Task: estimate the r2SCAN result for hexagonal Al3OsSc3Si2 in P-62m, #189.
Answer: closest Os–Al contact distance 2.57 angstrom, closest Al–Si contact distance 2.58 angstrom and closest Sc–Os contact distance 2.80 angstrom

Task: estimate the r2SCAN result for Ba5Ag2In in I4/mcm.
Answer: nearest-neighbour Ag–Ag distance 2.91 angstrom, closest Ba–Ag contact distance 3.53 angstrom and closest Ba–In contact distance 3.79 angstrom

Task: estimate the r2SCAN result for orthorhombic Hg4Na4K3 in Immm, #71.
Answer: nearest-neighbour Hg–Hg distance 2.94 angstrom, closest Na–Hg contact distance 3.19 angstrom and closest K–Hg contact distance 3.62 angstrom

Q: What does r2SCAN give for hexagonal NiLa2Ge3 in P6/mmm, #191?
A: The closest Ni–Ge contact distance is 2.32 angstrom and the closest La–Ge contact distance is 3.23 angstrom.

Task: estimate the r2SCAN result for InAl5 in C2/m.
Answer: nearest-neighbour Al–Al distance 2.80 angstrom and nearest-neighbour In–In distance 2.91 angstrom

Q: What does r2SCAN give for LiCe(BH4)3Cl in I-43m?
A: The closest B–H contact distance is 1.20 angstrom, the closest Li–H contact distance is 1.92 angstrom, the closest Li–Cl contact distance is 2.17 angstrom and the closest Ce–H contact distance is 2.38 angstrom.

Q: What does r2SCAN+rVV10 give for Na2WS4 in I-42m?
A: The closest W–S contact distance is 2.20 angstrom and the closest Na–S contact distance is 2.86 angstrom.

Q: What does r2SCAN+rVV10 give for Pu(HPO3)2 in P-3m1?
A: The closest H–P contact distance is 1.40 angstrom, the closest P–O contact distance is 1.52 angstrom and the closest Pu–O contact distance is 2.22 angstrom.

Task: estimate the r2SCAN+rVV10 result for orthorhombic Ce2OSBr2 in Pmc21, #26.
Answer: closest Ce–O contact distance 2.37 angstrom, closest Ce–S contact distance 2.81 angstrom and closest Ce–Br contact distance 2.92 angstrom

Task: estimate the r2SCAN+rVV10 result for trigonal ZnMg2Cl6 in P-31m, #162.
Answer: closest Zn–Cl contact distance 2.46 angstrom and closest Mg–Cl contact distance 2.50 angstrom

Q: What does r2SCAN+U+rVV10 give for rhombohedral Co2Cs3Br8 in R-3m, #166?
A: The closest Co–Br contact distance is 2.37 angstrom and the closest Cs–Br contact distance is 3.52 angstrom.

Task: estimate the r2SCAN result for tetragonal Cu3SrBa2O6 in P4/mmm, #123.
Answer: closest Cu–O contact distance 1.75 angstrom, closest Sr–O contact distance 2.58 angstrom and closest Ba–O contact distance 2.78 angstrom